Simulation summary

- YbIr, (110) film, about 12 Å thick, with Ag for the outermost Ir: MS-B86bl near-Fermi-level density of states (DOS, window half-width ≈ 0.2 eV) 0.437 states/eV per atom
- AgW$_{5}$, slab cut parallel to the (010) plane, about 14 Å thick ({100} on the underlying cubic axes): HSE06 near-Fermi-level density of states (DOS, window half-width ≈ 0.2 eV) 0.678 states/eV per atom
- Zn$_{2}$IrMg$_{2}$ (C2/c, monoclinic): rMS-RPBEl near-Fermi-level density of states (DOS, window half-width ≈ 0.2 eV) 0.372 states/eV per atom
- ZnCr$_{2}$C (R-3m, rhombohedral), (11-20)-oriented surface, 8.4 Å film: LDA near-Fermi-level density of states (DOS, window half-width ≈ 0.2 eV) 0.910 states/eV per atom, spin polarization P close to the Fermi level 22.65 %, largest atomic spin magnetic moment 2.908 Bohr magnetons
- Ag$_{3}$Au$_{4}$La$_{2}$, slab cut parallel to the (001) plane, about 7 Å thick (on the ordered crystal's own axes), with Zn for the outermost Au: vdW-DF3-opt1 near-Fermi-level density of states (DOS, window half-width ≈ 0.2 eV) 0.841 states/eV per atom
- Ti$_{2}$Zr$_{2}$C$_{3}$ (C2/m, monoclinic): vdW-DF3-opt1 near-Fermi-level density of states (DOS, window half-width ≈ 0.2 eV) 0.448 states/eV per atom
- NbYSi (I4/mmm, tetragonal), (1 0 0)-oriented surface, 7.9 Å film: HSE06 near-Fermi-level density of states (DOS, window half-width ≈ 0.2 eV) 0.923 states/eV per atom
- Y4ZnC2Bi (P-6m2), (11-20) surface, 9.1 Å film: LDA near-Fermi-level density of states (DOS, window half-width ≈ 0.2 eV) 0.345 states/eV per atom
- SnPd$_{2}$Se$_{3}$ (P-3m1, trigonal), (0001)-oriented surface, 5.0 Å film: HSE06 near-Fermi-level density of states (DOS, window half-width ≈ 0.2 eV) 0.596 states/eV per atom
- Au$_{2}$Pd$_{5}$V (I4/mmm, tetragonal): r²SCAN-L near-Fermi-level density of states (DOS, window half-width ≈ 0.2 eV) 0.724 states/eV per atom
- full-Heusler SnNi$_{2}$Ti, (1 1 0)-oriented surface, 4.3 Å film: PBEsol near-Fermi-level density of states (DOS, window half-width ≈ 0.2 eV) 0.999 states/eV per atom
- Zr3Fe2Au, (101) film, about 9 Å thick (on the ordered crystal's own axes), with Co for the outermost Fe: r²SCAN near-Fermi-level density of states (DOS, window half-width ≈ 0.2 eV) 0.779 states/eV per atom, spin polarization P close to the Fermi level 9.52 %, largest atomic spin magnetic moment 2.230 Bohr magnetons
- silver indium selenide (R-3m, rhombohedral): LDA near-Fermi-level density of states (DOS, window half-width ≈ 0.2 eV) 0.366 states/eV per atom, mean Fermi speed 4.284 10⁵ m/s
- CoZr$_{2}$Ge (P2$_{1}$/m, monoclinic), (0 0 1)-oriented surface, 20.6 Å film: HSE06 near-Fermi-level density of states (DOS, window half-width ≈ 0.2 eV) 0.620 states/eV per atom
- Al$_{3}$MnZr$_{3}$Si$_{2}$ (P-62m, hexagonal), (10-10)-oriented surface, 11.4 Å film: HSE06 near-Fermi-level density of states (DOS, window half-width ≈ 0.2 eV) 0.280 states/eV per atom
- Au$_{6}$RhZr$_{2}$ (C2/m, monoclinic), (0 1 0)-oriented surface, 7.7 Å film: r²SCAN near-Fermi-level density of states (DOS, window half-width ≈ 0.2 eV) 0.589 states/eV per atom